DFT results

With rev-vdW-DF2, we obtain for the reaction Mo(CH2CHCH2)Cp(CO)2* → Mo(CH2CHCH2)(CO)2* + (Cp)* on Mo(110) precovered with 4.6 NH per nm² (A = 1.75 nm²) (remark: this method missed its lab check on clean surfaces' barriers; a lower path may have been missed; only an estimate, as no saddle converged; DFT didn't follow the whole path) an activation barrier from the adsorbed reactant of 2.17 eV and an energy of the transition state relative to the gas-phase reactant of -2.60 eV.
Calculations on the dissociation of adsorbed CH3CH2CH2C into adsorbed CH3CH2CHC and H on Ru(0001) with RPBE//rev-vdW-DF2 yield an activation barrier from the adsorbed reactant of 0.43 eV.